orthorhombic MgCo₂ZnIn₄ (Pnnm) was studied in DFT (r2SCAN) (remark: the magnetic order is undecided), where its total magnetic moment per atom equals 0.03 μB/atom.

tetragonal MnSiB (I4mm) was studied in DFT (r2SCAN), where its total magnetic moment per atom equals 0.00 μB/atom.

Within DFT (r2SCAN), tetragonal InGaTe₅ (I4̄) is found to have a total magnetic moment per atom of 0.00 μB/atom.

ottemannite Sn2S3 (Pnma) was studied in r2SCAN+rVV10, where its total magnetic moment per atom equals 0.00 μB/atom.

Within DFT (r2SCAN), monoclinic Ca₃Ti₄N₇ (C2/m) is found to have a total magnetic moment per atom of 0.00 μB/atom.

rhombohedral CuTaO₃ (R3̄c) was studied in r2SCANh, where its total magnetic moment per atom equals 0.00 μB/atom.

orthorhombic NiPtS₂ (Pmna) was studied in r2SCANh, where its total magnetic moment per atom equals 0.00 μB/atom.

Ge13Se3 (Pmma) was studied in hybrid DFT (HSE06), where its total magnetic moment per atom equals 0.00 μB/atom.

Within r2SCAN+rVV10, cubic Mg₄Pt₃Cd (Im3̄m) is found to have a total magnetic moment per atom of 0.00 μB/atom.

Within DFT-PBEsol, rhombohedral NaCa₃Zr₄N₈ (R3̄m) is found to have a total magnetic moment per atom of 0.00 μB/atom.

Li2NiIr2Zn (Amm2) was studied in DFT (r2SCAN), where its total magnetic moment per atom equals 0.00 μB/atom.

Within DFT-PBEsol, orthorhombic Au₅Si₃ (Pnc2) is found to have a total magnetic moment per atom of 0.00 μB/atom.

3R-MoS2 (R3m) was studied in HSE06+D3, where its total magnetic moment per atom equals 0.00 μB/atom.

monoclinic Ca₂Pb₃O₈ (C2/m) was studied in DFT (r2SCAN), where its total magnetic moment per atom equals 0.00 μB/atom.

Within DFT (r2SCAN), tetragonal Mg₃Cu₂H (I4/mmm) is found to have a total magnetic moment per atom of 0.00 μB/atom.

Within DFT (r2SCAN), Zr4Ni4GaGe2P (I-42m) is found to have a total magnetic moment per atom of 0.00 μB/atom.